1. CsNa7Co2O6 (C2/m): PBE+U formation energy from the elements -1.49 eV per atom
2. ordered Ga0.5Al0.5N (No. 156), P3m1 order with 25% unlike pairs: PBEsol+D3 (remark: doubtful: it includes the strain energy of another functional's geometry) formation energy from the elements -1.03 eV per atom
3. Ga3AlSe6 (Cm): r2SCAN (remark: doubtful: it includes the strain energy of another functional's geometry) formation energy from the elements -0.66 eV per atom
4. NbSSe (No. 187): r²SCAN+rVV10 (remark: doubtful: it includes the strain energy of another functional's geometry) formation energy from the elements -1.11 eV per atom
5. Pt3Ni5Si4 (No. 156): MACE-MPA-0 (machine-learned potential) formation energy from the elements -0.50 eV per atom
6. PbCdS2 (No. 123): rVV10 formation energy from the elements -0.60 eV per atom
7. CaMgAsCl (No. 25): SevenNet-0 (machine-learned potential) formation energy from the elements -1.29 eV per atom
8. NbWS2Se2 (No. 156): r²SCAN+D3(BJ) formation energy from the elements -0.93 eV per atom
9. SrRuO3 (Imma): PBEsol formation energy from the elements -1.88 eV per atom
10. Ga2S2Te (I41md): LDA (remark: doubtful: it includes the strain energy of another functional's geometry) formation energy from the elements -0.59 eV per atom
11. Ba2SrZr3O9 (No. 65): MACE-MPA-0 (machine-learned potential) formation energy from the elements -3.37 eV per atom
12. MoGa (No. 198): PET-MAD-S 1.6 (machine-learned potential) formation energy from the elements 0.02 eV per atom
13. LaRh2Ge2 (No. 139): PBE (remark: doubtful: it includes the strain energy of another functional's geometry) formation energy from the elements -0.85 eV per atom
14. FeAl4O7 (No. 63): PBE+U formation energy from the elements -3.08 eV per atom
15. Co4Pd3Ni (Amm2): PET-OMat-S (machine-learned potential) formation energy from the elements 0.06 eV per atom
16. Li2AgHF2 (No. 164): SevenNet-l3i5 (machine-learned potential) formation energy from the elements -1.47 eV per atom